crystal, space group, case, theory, remark, surface energy σ [J m-2]
In6Se7 (10-1), P21/m, -, r²SCAN+rVV10, -, 0.48
Ba3MoN4, Pbca, (021) surface, r2SCAN, -, 0.57
palladium ditelluride (PdTe2), P-3m1, (10-10)-oriented surface, r²SCAN+rVV10, -, 0.61
TmFe3Si2 (102), Pmmn, -, r2SCAN, -, 1.95
La2InSb (010), Cmcm, -, r2SCAN, -, 0.54
Cs2RbYF6, Fm-3m, (111) surface, r2SCAN, perhaps lowered by a distortion, 0.27
Zr2TcAl (103), P4/mmm, -, r2SCAN, -, 2.02
VZn2 (109), I4/mmm, -, r2SCAN, -, 1.66